Formula; System; Functional; Remark; Result
aqueous F⁻ attack breaking the Si-O bond of Si(CH2OH)(OH)2-OSiH3 (cluster model of a low-k dielectric film or a silane monolayer); 3 additional explicit water molecules, 1 M etchant, associative mechanism; B3LYP-D4/C-PCM; this method missed its lab check; Gibbs energy rise at 25 °C (between the two points that set ωB97M-V's barrier) 67.7 kJ/mol
gas-phase dissociation CoFCl(tmeda) → CoCl(tmeda) + F; tmeda: tetramethylethylenediamine; PBE0-D3(BJ)//ωB97X-D3(BJ); not checked against measurements; bond dissociation energy at 0 K 5.12 eV
sinoite (disilicon dinitride oxide); Ni atom occupying a Si lattice site, total magnetization (μB): 4 for q = 0, 3 for q = -1; DD-r²SCAN; "the spin is unsure; such values missed their lab check"; "relaxation energy (charge 0, from the geometry of charge -1) 0.91 eV; Huang Rhys factor (charge 0, from the geometry of charge -1) 13; effective phonon energy (charge 0, along the 0/-1 configuration coordinate) 58 meV; relaxation energy (charge -1, from the geometry of charge 0) 1.01 eV; Huang Rhys factor (charge -1, from the geometry of charge 0) 14; effective phonon energy (charge -1, along the 0/-1 configuration coordinate) 65 meV"
Al/Ta co-substituted Pca2₁ HfO2 (Al on 6.25% of cation sites, Ta on 6.25% of cation sites); epitaxial constraint: polar phase (001), biaxial strain +2%, orientation of lowest energy for this phase, 1 SQS, Hf28Al2Ta2O64; HSE06 on r²SCAN+rVV10 geometries; not checked against measurements; energy relative to the monoclinic film 77.0 meV per formula unit